Simulation summary

first transition state in the aqueous oxidation of the Ge-Si bond of Ge(SiH3)2F-SiH3 (a cluster model of SiGe) by peracetic acid, 3 further explicit waters, etchant at 1 mol/L, multistep oxidation; at this point: Si-O forms and H transfer
functional: ωB97M-V/SMD//B3LYP-D4
Ge-Si Wiberg bond order (bond to the leaving group): 0.93
intrinsic atomic orbital charge on the central Ge: 0.33 e
intrinsic atomic orbital charge on the leaving Si: 0.54 e

the aqueous cleavage of the Si-O bond of SiF3-OSiH3 (a cluster model of SiO2) by acid hydrolysis with H3O⁺, 3 further explicit waters, etchant at 1 mol/L, associative path
functional: DLPNO-CCSD(T)/CBS//B3LYP-D4 plus ωB97M-V/SMD solvation
remark: this method missed its lab check; the change with temperature is unreliable; probably too high, as the hydronium must stay beside the bond
log10 of the Eyring rate per bond in s⁻¹ (80 °C, 1 mol/L of etchant): -0.9
log10 of the Eyring rate per bond in s⁻¹ (160 °C, 1 mol/L of etchant): -0.4

gaseous Fe(OH), name: hydroxoiron
functional: ωB97M-V//ωB97X-D3(BJ)
remark: a ground state's spin is unsure
change in the cation's energy on relaxing from the neutral's geometry: -0.11 eV
change in the anion's energy on relaxing from the neutral's geometry: -0.08 eV

methyl-functionalized amorphous SiO2 (model of SiOCH) with 2.8 Si-CH3/nm² and 1.4 OH/nm², reaction O-H* + HfCl4 → O-HfCl3* + HCl at a full inhibitor layer of bis(dimethylamino)dimethylsilane (bound by SiMe2(NMe2)2 + H* → SiC4H12N* + C2H7N; 0.7 per nm²), 10 Pa gas pressure, 1.45 nm² cell
functional: transition-state theory on optB88-vdW//r2SCAN+rVV10
remark: not checked against measurements; one patch of a glass that a learned potential made; the slab may have a lower form; with estimated vibrations
log10 of the net rate per site in s⁻¹, ignoring competing reactions (150 °C): -0.1
log10 of the net rate per site in s⁻¹, ignoring competing reactions (250 °C): -0.1
log10 of the net rate per site in s⁻¹, ignoring competing reactions (350 °C): -0.1

gas-phase dissociative ionization e⁻ + aniline → C6H6N⁺ (SMILES [NH]c1ccccc1) + H + 2 e⁻
functional: B2GP-PLYP-D3(BJ)//ωB97X-D3(BJ)
remark: this method's mean absolute error is over its lab check's limit
thermochemical threshold energy at 0 K: 11.77 eV

a-InGaZnO4 at a low density of 4.75 g/cm³, Zn atom (bonded to 4 O; 3.40 Å from the defect) at an O vacancy holding one H (charge +1; as H on metal; the missing O was bonded to 2 In, 1 Ga and 1 Zn; nearest metals Ga at 2.0 Å, In at 2.0 Å, In at 2.5 Å, Zn at 2.8 Å and Zn at 3.5 Å)
functional: r2SCAN meta-GGA
remark: such values missed their lab check; a learned potential made the glass
quadrupole coupling C_Q of ⁶⁷Zn: 23.4 MHz
field-gradient asymmetry η: 0.72

Br/Cu(100) with 7.9 Br atoms nm⁻² adsorbed on the originally clean surface, 1.01 nm^2 surface supercell
functional: r2SCAN+rVV10
number of broken back bonds in the cell: 0.0

a free-standing (101) film of 10 cation layers cut from polar orthorhombic (Pca21) Hf0.5Zr0.5O2, polar axis c, Hf and Zr in alternate planes, bare
functional: r2SCAN+rVV10
remark: not checked against measurements; includes the effect of the field from its faces' net charge
excess stress per face along the cell's 5.04 Å edge (positive if tensile): -3.67 N/m
excess stress per face perpendicular to the cell's 5.04 Å edge (positive if tensile): 1.42 N/m
magnitude of the shear excess stress per face along the cell's 5.04 Å edge: 0.24 N/m

Al(CH3CH(CH2)CH3)(acac) adsorbed on Al/Ni-terminated NiAl(110), acac: acetylacetonate
functional: rev-vdW-DF2
shortest bond from adsorbate Al to surface Ni: 2.42 Å
shortest bond from adsorbate Al to surface Al: 3.11 Å
Al-C bond length within the adsorbate: 1.98 Å
longest C-C bond length within the adsorbate: 1.53 Å
Al-O bond length within the adsorbate: 1.86 Å
C-O bond length within the adsorbate: 1.30 Å

vacancy-compensated HfO2:Sr (space group Pca21, 6.25 at.% Sr on a cation basis, 3.12% of O sites empty, dopants filling neighboring cation planes ⊥ c in turn), variable-cell relaxation to zero stress, Hf30Sr2O62 supercell
functional: HSE06 hybrid DFT
remark: not checked against measurements
Hill bulk modulus: 204 GPa
Hill shear modulus: 99 GPa

CHCCCCH* dissociation into CHCCC* and CH* on Mo(110)
functional: optB88-vdW//rev-vdW-DF2
remark: the same calculation in rev-vdW-DF2 missed its lab check
activation barrier from the adsorbed reactant: 0.51 eV

zinc-blende GaAs [F-43m, no. 216], Fe_Ga
functional: r2SCAN with HSE06 band edges
remark: this method missed its lab check
highest stable charge: 0.00 e
lowest stable charge: -1 e